Simulation summary

Q: What does WC give for orthorhombic NaKSe (space group Cmme) (remark: doubtful: it includes the strain energy of another functional's geometry)?
A: The formation energy is -0.90 eV per atom.

Q: What does MS1 give for Ti4NbCu3 (space group P4/mmm) (remark: doubtful: it includes the strain energy of another functional's geometry)?
A: The formation energy is -0.08 eV per atom.

Task: estimate the DFT-r2SCAN result for tetragonal Cs3MoO8 (space group I-42m).
Answer: formation energy -1.33 eV per atom

Q: What does TM give for tetragonal HfTiRuCo (space group P4mm)?
A: The formation energy is -0.54 eV per atom.

Q: What does DFT-HSE06 give for rhombohedral NaLaIn2I6 (space group R3)?
A: The formation energy is -1.25 eV per atom.

Q: What does DFT (LDA) give for monoclinic Ga2AlN3 (space group Cm) (ordered Cm structure with 39% unlike-atom pairs)?
A: The formation energy is -1.13 eV per atom.

Task: estimate the DFT-HSE06 result for Pb3Be2S5 (space group C2/m).
Answer: formation energy -0.48 eV per atom

Q: What does rVV10 give for monoclinic HfSnS4 (space group P2/m)?
A: The formation energy is -1.04 eV per atom.

Task: estimate the AM05 result for cubic K2HfPoO6 (space group Fm-3m).
Answer: formation energy -1.83 eV per atom

Q: What does DFT-HSE06 give for tetragonal Pt4Co4Al (space group I4/mmm) (remark: doubtful: it includes the strain energy of another functional's geometry)?
A: The formation energy is -0.46 eV per atom.

Q: What does DFT-r2SCAN give for Ba2GaFe3O8 (space group P3) (remark: not the ground state)?
A: The formation energy is -2.13 eV per atom.

Task: estimate the PET-OMat-S (machine-learned potential) result for Ru4Co2NiAl7 (space group C2/m).
Answer: formation energy -0.66 eV per atom